Calculated properties

formula	case	theory	remark	result
cyclo[CCCH2CH2CCHCH2CH](ads) on Ir(100)	-	r2SCAN+rVV10//rev-vdW-DF2	the same calculation in rev-vdW-DF2 missed its lab check	formation energy (reference species: CH4(g), H2(g)) 6.97 eV
adsorbed Ti(CH2)Cl3 on Si–Ti-terminated C54-TiSi2(131) (lattice constants ordered a < b < c)	-	rev-vdW-DF2	this method missed its lab check; some starts fell apart, so it may be short-lived	formation energy ΔEf with respect to solid titanium and gaseous CH4, HCl and H2 -6.13 eV
Rh(chd) adsorbed on Rh(100)	chd: 1,3-cyclohexadiene	r2SCAN+rVV10//rev-vdW-DF2	the same calculation in rev-vdW-DF2 missed its lab check	formation energy with Rh(s), CH4(g) and H2(g) as reference states 5.24 eV
SiI2N(C(CH3)(NCH(CH3)2))(CH(CH3)2) adsorbed on Co/Si-terminated CoSi2(110)	-	r2SCAN+rVV10//rev-vdW-DF2	the same calculation in rev-vdW-DF2 missed its lab check	E_form relative to CH4, NH3, SiH4, HI and H2 gases 3.35 eV
nitrogen on the oxygen site near the Al2O3/Al0.25Ga0.75N(0001) interface	4.7 Å into the amorphous Al2O3 from interface 1, the Ga face, (0001), of Al0.25Ga0.75N against Al2O3, at a site bonded to 3 Al, Fermi level at the VBM of Al0.25Ga0.75N, against N2 molecules and O2 molecules	HISS	one site in one model; includes a wider rearrangement of the stack; not checked against measurements	formation energy of the defect with charge q = +3 2.73 eV; formation energy of the defect with charge q = +2 2.44 eV; formation energy of the defect with charge q = +1 4.42 eV
interstitial H near the interface of Al2SiO5 on GaN(0001)	2.3 Å into the amorphous Al2SiO5 from interface 2, the N face, (000-1), of GaN against Al2SiO5, bonded to 2 O at charge +1, bonded to 1 Al at charge -1, Fermi level at the VBM of GaN, against H2 molecules	HSE06	one site in one model; the H stays a proton, with its electrons on the stack's own atoms; not checked against measurements	formation energy of the defect with charge q = 0 2.04 eV
O interstitial near the amorphous HfO2/amorphous In3GaZn2O8 interface	4.3 Å into the amorphous In3GaZn2O8 from interface 2, bonded to 2 In + 2 Zn at charge +2, bonded to 3 In + 1 Zn at charge -2, Fermi level at the VBM of amorphous In3GaZn2O8, against O2 molecules	r2SCAN	one site in one model; includes a wider rearrangement of the stack; not converged with the cell's size; not checked against measurements	formation energy of the defect with charge q = -1 1.58 eV; formation energy of the defect with charge q = -2 1.83 eV
AlH(Me-amd) adsorbed on Al-terminated NiAl(100)	Me-amd: N,N'-dimethylacetamidinate	rev-vdW-DF2	this method missed its lab check	formation energy ΔEf with respect to solid aluminum and gaseous CH4, NH3 and H2 1.05 eV
SiICH3 adsorbed on Si-terminated HfSi(210) (axes b < c < a)	-	rev-vdW-DF2	this method missed its lab check	formation energy (gas-phase reference states: CH4, SiH4, HI, H2) -1.77 eV
O_i near the a-Al2O3/bixbyite In2O3(001) interface	2.7 Å into the amorphous Al2O3 from interface 2, bonded to 1 Al + 1 In + 1 O at charge +2, bonded to 3 Al at charge -2, Fermi level at the VBM of bixbyite In2O3, against O2 molecules	HSE06	one site in one model; not checked against measurements	formation energy of the defect with charge q = 0 0.83 eV
Sc(cyclo[CCHCHCHCH])CpCl adsorbed on Sc/Si-terminated ScSi(010) (axes c < a < b)	-	r2SCAN+rVV10//rev-vdW-DF2	the same calculation in rev-vdW-DF2 missed its lab check	formation energy ΔEf with respect to solid scandium and gaseous CH4, HCl and H2 6.09 eV
atomic O on the (10-15) facet of Ru precovered with 2.4 N,N′-dimethylacetamidinate ligands per square nanometre	1.69 nm² cell, Me-amd: N,N'-dimethylacetamidinate	r2SCAN+rVV10//rev-vdW-DF2	the same calculation in rev-vdW-DF2 missed its lab check on clean surfaces	formation energy (reference species: H2O(g), H2(g)) -0.67 eV
extra hydrogen atom in an interstitial position near the boundary between HfO2 (amorphous) and WSe2 (monolayer)	4.0 Å into the amorphous HfO2 from interface 1, bonded to 1 O at charge +1, bonded to 2 Hf at charge -1, Fermi level at the VBM of monolayer WSe2, against H2 molecules	r2SCAN+rVV10	one site in one model; not checked against measurements	formation energy of the defect with charge q = +1 -0.34 eV; formation energy of the defect with charge q = -1 1.33 eV
Cu(cyclo[CCHCHCHCH]) adsorbed on Cu(111)	-	r2SCAN+rVV10//rev-vdW-DF2	the same calculation in rev-vdW-DF2 missed its lab check; an adsorbate's ring lies on the surface, and has nearly left its metal	formation energy with Cu(s), CH4(g) and H2(g) as reference states 7.27 eV
CH2CHCH2 on the Al-precovered (3.9 atoms nm⁻²), Al/Ir-terminated IrAl(110) surface	1.02 nm² cell	optB88-vdW//rev-vdW-DF2	the same calculation in rev-vdW-DF2 missed its lab check on clean surfaces	formation energy (reference species: CH4(g), H2(g)) 1.51 eV; ΔE_ads relative to the clean surface (positive = weaker adsorption) -0.50 eV
SiH3SiH2SiH2 adsorbed on Si-terminated TaSi2(10-12) precovered with 11.8 Si per nm²	1.53 nm² cell	optB88-vdW//rev-vdW-DF2	the same calculation in rev-vdW-DF2 missed its lab check on clean surfaces	formation energy (reference species: SiH4(g), H2(g)) -1.10 eV
COOH(ads) on HfN(100) with Hf/N termination	-	optB88-vdW//rev-vdW-DF2	the same calculation in rev-vdW-DF2 missed its lab check	E_form (ref. H2O(g), CH4(g), H2(g)) 0.29 eV
CH2C on the Al-precovered (15.8 atoms nm⁻²), Al/Rh-terminated RhAl(110) surface	1.01 nm² cell	optB88-vdW//rev-vdW-DF2	the same calculation in rev-vdW-DF2 missed its lab check on clean surfaces; the surface itself rearranges	formation energy (reference species: CH4(g), H2(g)) 2.01 eV; ΔE_ads relative to the clean surface (positive = weaker adsorption) -0.64 eV
substitutional carbon defect (C_Si) near the SiO2-on-SiC interface (4H polytype, (1-100) plane)	0.3 Å into the 4H-SiC from interface 2, at a site bonded to 3 C + 1 O, Fermi level at the VBM of 4H-SiC, against graphite and Si	HISS	one site in one model; not checked against measurements	formation energy of the defect with charge q = +1 5.05 eV; formation energy of the defect with charge q = 0 5.62 eV; formation energy of the defect with charge q = -1 9.54 eV; formation energy of the defect with charge q = -2 13.55 eV
CH3CH2CH2CH(ads) on RuAl(110) with Al/Ru termination	-	RPBE//rev-vdW-DF2	the same calculation in rev-vdW-DF2 missed its lab check; some starts fell apart, so it may be short-lived	formation energy (reference species: CH4(g), H2(g)) 3.52 eV
CH3C(C)NC(CH2)NC(CH2)CH2 adsorbed on the Al/Cu-terminated (001) surface of η2-CuAl, indexed with b < c < a	-	optB88-vdW//rev-vdW-DF2	the same calculation in rev-vdW-DF2 missed its lab check	E_form (ref. CH4(g), NH3(g), H2(g)) 8.31 eV
O vacancy in the interfacial region of orthorhombic HfO2(100) on amorphous Al2O3	0.1 Å into the orthorhombic HfO2 from interface 2, at a site bonded to 1 Al + 2 Hf, Fermi level at the VBM of orthorhombic HfO2, against O2 molecules	HSE06	one site in one model; not checked against measurements	formation energy of the defect with charge q = +2 -2.16 eV; formation energy of the defect with charge q = +1 2.47 eV; formation energy of the defect with charge q = 0 6.36 eV; formation energy of the defect with charge q = -1 11.90 eV
MoHCp2Cl adsorbed on Mo(110)	-	rev-vdW-DF2	this method missed its lab check; an adsorbate's ring lies on the surface, and has nearly left its metal; some starts fell apart, so it may be short-lived	formation energy ΔEf with respect to solid molybdenum and gaseous CH4, HCl and H2 5.70 eV
O interstitial near the amorphous SiO2/amorphous InGaZnO4 interface	4.7 Å into the amorphous InGaZnO4 from interface 1, bonded to 1 In + 1 O + 1 Zn at charge +2, bonded to 1 Ga + 1 In + 1 Zn at charge -2, Fermi level at the VBM of amorphous InGaZnO4, against O2 molecules	r2SCAN	one site in one model; not converged with the cell's size; not checked against measurements	formation energy of the defect with charge q = +2 0.55 eV; formation energy of the defect with charge q = -1 2.16 eV; formation energy of the defect with charge q = -2 2.71 eV